Q: What does LAK on r2SCAN geometries give for N-substituted SiGe (F-43m, 3.12% N occupancy on the Ge site, 7.3×10²⁰ cm⁻³) (ordered alloy, neutral dopants in a periodic supercell, undoped r2SCAN lattice parameters, 3m site symmetry, without SOC) (remark: not checked against measurements)?
A: The shift of the lowest minority-spin VBM-derived level upon doping is -0.071 eV, the spectral weight of the lowest-energy component of the split valence band maximum in the minority-spin channel is 60 %, the energy shift on doping of the second-lowest component of the split valence band maximum in the minority-spin channel is -0.002 eV and the share of the valence-band-edge spectral weight in its second-lowest split component (minority spin) is 29 %.

Q: What does TASK on r2SCAN geometries give for SiGe (F-43m) with Tl on 6.25% of the Ge sites (1.5×10²¹ cm⁻³) (ordered alloy, periodic array of neutral dopants, at the undoped r2SCAN lattice, no spin-orbit coupling) (remark: not checked against measurements)?
A: The valence band edge shift due to doping (lowest split component) is -1.042 eV, the SW of the lowest VBM sublevel is 12 %, the change in energy with doping of the next-to-lowest level arising from valence band edge splitting is 0.338 eV and the spectral weight in the next-to-lowest level arising from valence band edge splitting is 85 %.

Task: estimate the TASK on r2SCAN geometries result for 3C-SiC (space group F-43m) with 1.56% of the C atoms replaced by Sn (7.6×10²⁰ cm⁻³) (neutral dopants arranged periodically, fixed undoped r2SCAN cell, without spin-orbit interaction) (remark: not checked against measurements).
Answer: valence band edge shift due to doping (lowest split component) -0.138 eV, SW of the lowest VBM sublevel 83 %, change in energy with doping of the next-to-lowest level arising from valence band edge splitting 1.108 eV and spectral weight in the next-to-lowest level arising from valence band edge splitting 14 %

Task: estimate the TASK on r2SCAN geometries result for germanium-doped P6₃mc GaN with 1.39% substitution on the nitrogen sublattice (6.1×10²⁰ dopant atoms/cm³) (neutral dopants arranged periodically, fixed undoped r2SCAN cell, without spin-orbit interaction) (remark: not checked against measurements).
Answer: ΔE_VBM (doped − undoped, lowest sublevel, maj. spin) -0.069 eV, spectral weight, lowest split VBM level (majority spin) 77 %, ΔE_VBM (doped − undoped, 2nd-lowest sublevel, maj. spin) 0.805 eV and 2nd-lowest Ev sublevel spectral weight (majority spin) 14 %